Simulation summary

At the HISS level, the Hf_i defect in monoclinic HfO2 (P2_1/c, no. 14) (total magnetization (μB): 1 for q = +3, 0 for q = +2) (remark: such values missed their lab check) shows an E(q = +3, Req of q = +2) − E(q = +3, Req of q = +3) of 0.93 eV, a dimensionless Huang–Rhys coupling constant S for the defect relaxing in charge state +3 from its charge +2 geometry of 29, an effective phonon energy ħΩ in charge state +3, along the +3/+2 configuration coordinate of 25 meV, an E(q = +2, Req of q = +3) − E(q = +2, Req of q = +2) of 0.80 eV, a dimensionless Huang–Rhys coupling constant S for the defect relaxing in charge state +2 from its charge +3 geometry of 26 and an effective phonon energy ħΩ in charge state +2, along the +3/+2 configuration coordinate of 23 meV.

At the r²SCAN level, the Mn_Zn defect in zincite (ZnO) (total magnetization (μB): 4 for q = +1, 5 for q = 0) (remark: from an extrapolated curve; such values missed their lab check) shows an E(q = +1, Req of q = 0) − E(q = +1, Req of q = +1) of 0.73 eV and a dimensionless Huang–Rhys coupling constant S for the defect relaxing in charge state +1 from its charge 0 geometry of 18.

According to DD-r²SCAN, the V_Ge-H_i associate in alpha-Ge (total magnetization (μB): 1 for q = 0, 0 for q = -1) (remark: the spin is unsure; a lower electronic state was found; such values missed their lab check) has an E(q = 0, Req of q = -1) − E(q = 0, Req of q = 0) of 0.07 eV, a dimensionless Huang–Rhys coupling constant S for the defect relaxing in charge state 0 from its charge -1 geometry of 6.1, an effective phonon energy ħΩ in charge state 0, along the 0/-1 configuration coordinate of 11 meV, an E(q = -1, Req of q = 0) − E(q = -1, Req of q = -1) of 0.10 eV, a dimensionless Huang–Rhys coupling constant S for the defect relaxing in charge state -1 from its charge 0 geometry of 7.9 and an effective phonon energy ħΩ in charge state -1, along the 0/-1 configuration coordinate of 13 meV.

According to r²SCAN, the Ge_N defect in β-Si3N4 (P6_3/m, no. 176) (N site surrounded by 3 Si atoms averaging 1.74 Å away, m_tot(q = +3) = 0 μB, m_tot(q = +2) = 1 μB, q = +2 not in its ground-state configuration) (remark: it has rearranged away from the named sites; one charge is never the lowest (negative U); such values missed their lab check) has an E(q = +3, Req of q = +2) − E(q = +3, Req of q = +3) of 0.95 eV, a dimensionless Huang–Rhys coupling constant S for the defect relaxing in charge state +3 from its charge +2 geometry of 39, an effective phonon energy ħΩ in charge state +3, along the +3/+2 configuration coordinate of 20 meV, an E(q = +2, Req of q = +3) − E(q = +2, Req of q = +2) of 1.16 eV, a dimensionless Huang–Rhys coupling constant S for the defect relaxing in charge state +2 from its charge +3 geometry of 38 and an effective phonon energy ħΩ in charge state +2, along the +3/+2 configuration coordinate of 26 meV.

At the HSE level, C on Si's site next to a vacancy of Si in zinc-blende SiGe (F-43m) (an ordered alloy, net spin 1 μB at charge +1 and 0 μB at charge 0) (remark: the same atoms are lower as another defect; the spin is unsure; may be a broken-symmetry spin state; such values missed their lab check) shows an E(q = +1, Req of q = 0) − E(q = +1, Req of q = +1) of 0.12 eV, a dimensionless Huang–Rhys coupling constant S for the defect relaxing in charge state +1 from its charge 0 geometry of 14, an effective phonon energy ħΩ in charge state +1, along the +1/0 configuration coordinate of 9 meV, an E(q = 0, Req of q = +1) − E(q = 0, Req of q = 0) of 0.12 eV, a dimensionless Huang–Rhys coupling constant S for the defect relaxing in charge state 0 from its charge +1 geometry of 13 and an effective phonon energy ħΩ in charge state 0, along the +1/0 configuration coordinate of 9 meV.

At the DD-r²SCAN level, the Rh_i defect in diamond cubic Si (Fd-3m, no. 227) (total magnetization (μB): 1 for q = 0, 0 for q = -1) (remark: such values missed their lab check) shows an E(q = 0, Req of q = -1) − E(q = 0, Req of q = 0) of 0.21 eV, a dimensionless Huang–Rhys coupling constant S for the defect relaxing in charge state 0 from its charge -1 geometry of 18, an effective phonon energy ħΩ in charge state 0, along the 0/-1 configuration coordinate of 11 meV, an E(q = -1, Req of q = 0) − E(q = -1, Req of q = -1) of 0.06 eV, a dimensionless Huang–Rhys coupling constant S for the defect relaxing in charge state -1 from its charge 0 geometry of 6.2 and an effective phonon energy ħΩ in charge state -1, along the 0/-1 configuration coordinate of 10 meV.

According to DD-r²SCAN, the Ru_Al defect in alpha-Al2O3 (R-3c, no. 167) (total magnetization (μB): 2 for q = +1, 1 for q = 0) (remark: such values missed their lab check) has an E(q = +1, Req of q = 0) − E(q = +1, Req of q = +1) of 1.06 eV, a dimensionless Huang–Rhys coupling constant S for the defect relaxing in charge state +1 from its charge 0 geometry of 12, an effective phonon energy ħΩ in charge state +1, along the +1/0 configuration coordinate of 80 meV, an E(q = 0, Req of q = +1) − E(q = 0, Req of q = 0) of 1.10 eV, a dimensionless Huang–Rhys coupling constant S for the defect relaxing in charge state 0 from its charge +1 geometry of 12 and an effective phonon energy ħΩ in charge state 0, along the +1/0 configuration coordinate of 80 meV.

At the DD-r²SCAN level, the Sn_Zn defect in sphalerite (ZnS) (total magnetization (μB): 1 for q = +1, 0 for q = 0) (remark: such values missed their lab check) shows an E(q = +1, Req of q = 0) − E(q = +1, Req of q = +1) of 0.64 eV, a dimensionless Huang–Rhys coupling constant S for the defect relaxing in charge state +1 from its charge 0 geometry of 49, an effective phonon energy ħΩ in charge state +1, along the +1/0 configuration coordinate of 12 meV, an E(q = 0, Req of q = +1) − E(q = 0, Req of q = 0) of 0.63 eV, a dimensionless Huang–Rhys coupling constant S for the defect relaxing in charge state 0 from its charge +1 geometry of 41 and an effective phonon energy ħΩ in charge state 0, along the +1/0 configuration coordinate of 14 meV.

At the DD-r²SCAN level, Re on Ga's site in wurtzite GaN (P63mc) (net spin 1 μB at charge +3 and 2 μB at charge +2) (remark: such values missed their lab check) shows an E(q = +3, Req of q = +2) − E(q = +3, Req of q = +3) of 0.62 eV, a dimensionless Huang–Rhys coupling constant S for the defect relaxing in charge state +3 from its charge +2 geometry of 11, an effective phonon energy ħΩ in charge state +3, along the +3/+2 configuration coordinate of 50 meV, an E(q = +2, Req of q = +3) − E(q = +2, Req of q = +2) of 0.64 eV, a dimensionless Huang–Rhys coupling constant S for the defect relaxing in charge state +2 from its charge +3 geometry of 11 and an effective phonon energy ħΩ in charge state +2, along the +3/+2 configuration coordinate of 51 meV.

According to HISS, the Ir_Si defect in 4H-SiC (P6_3mc, no. 186) (Si(h) site, total magnetization 1 μ_B (q = 0) and 2 μ_B (q = -1)) (remark: such values missed their lab check) has an E(q = 0, Req of q = -1) − E(q = 0, Req of q = 0) of 0.33 eV, a dimensionless Huang–Rhys coupling constant S for the defect relaxing in charge state 0 from its charge -1 geometry of 4.7, an effective phonon energy ħΩ in charge state 0, along the 0/-1 configuration coordinate of 60 meV, an E(q = -1, Req of q = 0) − E(q = -1, Req of q = -1) of 0.33 eV, a dimensionless Huang–Rhys coupling constant S for the defect relaxing in charge state -1 from its charge 0 geometry of 4.6 and an effective phonon energy ħΩ in charge state -1, along the 0/-1 configuration coordinate of 62 meV.

At the DD-r²SCAN level, Os on Si's site in α-quartz SiO2 (P3221) (net spin 3 μB at charge -1 and 2 μB at charge -2, in a metastable form at charge -1) (remark: such values missed their lab check) shows an E(q = -1, Req of q = -2) − E(q = -1, Req of q = -1) of 3.59 eV and an E(q = -2, Req of q = -1) − E(q = -2, Req of q = -2) of 0.92 eV.

At the HISS level, Mg on Zn's site next to a vacancy of O in InGaZnO4 (P2/m) (with its cations ordered, on the O site with 3 In + 1 Zn neighbours at a mean 2.12 Å, net spin 0 μB at charge +2 and 1 μB at charge +1) (remark: one charge is never the lowest (negative U); the pair isn't bound at some charges; from an extrapolated curve; such values missed their lab check) shows an E(q = +1, Req of q = +2) − E(q = +1, Req of q = +1) of 0.98 eV and a dimensionless Huang–Rhys coupling constant S for the defect relaxing in charge state +1 from its charge +2 geometry of 38.

According to r²SCAN+rVV10 with HSE06 band edges, the Si_i defect in As2Se3 (C2/m, no. 12) (remark: a lower state may be missing; unreliable, as a larger cell changes the relaxation energy greatly; this method missed its lab check on levels) has a relaxation energy E_rel (electron capture, initial charge +4) of 0.04 eV.

At the HISS level, the V_N defect in sinoite (Si2N2O) (total magnetization (μB): 1 for q = 0, 0 for q = -1) (remark: the same atoms are lower as another defect; such values missed their lab check) shows an E(q = 0, Req of q = -1) − E(q = 0, Req of q = 0) of 1.32 eV, a dimensionless Huang–Rhys coupling constant S for the defect relaxing in charge state 0 from its charge -1 geometry of 27, an effective phonon energy ħΩ in charge state 0, along the 0/-1 configuration coordinate of 43 meV, an E(q = -1, Req of q = 0) − E(q = -1, Req of q = -1) of 1.42 eV, a dimensionless Huang–Rhys coupling constant S for the defect relaxing in charge state -1 from its charge 0 geometry of 24 and an effective phonon energy ħΩ in charge state -1, along the 0/-1 configuration coordinate of 52 meV.

According to DD-r²SCAN, In on As's site in CuAu-I ordered InGaAs2 (P-4m2) (net spin 1 μB at charge +1 and 0 μB at charge 0) (remark: such values missed their lab check) has an E(q = +1, Req of q = 0) − E(q = +1, Req of q = +1) of 0.17 eV, a dimensionless Huang–Rhys coupling constant S for the defect relaxing in charge state +1 from its charge 0 geometry of 19, an effective phonon energy ħΩ in charge state +1, along the +1/0 configuration coordinate of 9 meV, an E(q = 0, Req of q = +1) − E(q = 0, Req of q = 0) of 0.21 eV, a dimensionless Huang–Rhys coupling constant S for the defect relaxing in charge state 0 from its charge +1 geometry of 21 and an effective phonon energy ħΩ in charge state 0, along the +1/0 configuration coordinate of 9 meV.

At the HISS level, a vacancy of O in HfZrO4 (Pc) (on the O site with 2 Hf + 2 Zr neighbours at a mean 2.19 Å, net spin 0 μB at charge 0 and 1 μB at charge -1, in a metastable form at charge 0) (remark: such values missed their lab check) shows an E(q = 0, Req of q = -1) − E(q = 0, Req of q = 0) of 0.93 eV, a dimensionless Huang–Rhys coupling constant S for the defect relaxing in charge state 0 from its charge -1 geometry of 23, an effective phonon energy ħΩ in charge state 0, along the 0/-1 configuration coordinate of 32 meV, an E(q = -1, Req of q = 0) − E(q = -1, Req of q = -1) of 0.80 eV, a dimensionless Huang–Rhys coupling constant S for the defect relaxing in charge state -1 from its charge 0 geometry of 20 and an effective phonon energy ħΩ in charge state -1, along the 0/-1 configuration coordinate of 31 meV.